Calculated properties

Formula; Case; Method; Remark; Average adatom–adatom binding energy per atom of the cluster, isolated-adatom reference (positive = attractive) [eV]; E_f/atom, referenced to the bulk metal [eV]; Cluster binding energy per atom with respect to atoms in vacuum (> 0 if bound) [eV]
Ta_3 adsorbed on NH-for-N substituted TiN(111) (the next N layer fully replaced by NH); minimum-energy geometry found, adsorbate–surface reaction allowed; RPBE; "the same calculation in r2SCAN+rVV10 missed its lab check; it reacts with the surface, and a lower structure may well be missing; an idealized termination"; -0.49; 0.41; 7.06